CsFe2P2 [I4/mmm]
functional: r2SCAN+rVV10
share of sunlight that a flat surface absorbs: 66 %
plasmonic quality −ε1/ε2 at 633 nm: 0.00
reflectance at 633 nm: 33 %

RbBiTi2O6 [P4/mmm]
functional: r2SCAN+rVV10
volume: 15.2 Å³/atom

ScAu2In [Fm-3m]
functional: r2SCAN
density: 12.02 g/cm³
energy above competing phases: 17 meV/atom
cohesive energy: 4.00 eV/atom
states at Fermi level: 0.43 per eV per atom

TaMoS4 [R3m]
functional: r2SCAN+rVV10
energy of formation: -1.08 eV/atom

CoRuAl2 [Fm-3m]
functional: r2SCAN
volume: 12.4 Å³/atom

Rb2TiO3 (rubidium metatitanate) [Cmcm]
functional: HSE06
calculated band gap: 5.16 eV

SrIr2BP [I4mm]
functional: r2SCAN+rVV10
calculated band gap: 0.00 eV

Pb2SnF6 [I4/mmm]
functional: r2SCAN+rVV10
density: 7.12 g/cm³
cohesive energy: 4.15 eV/atom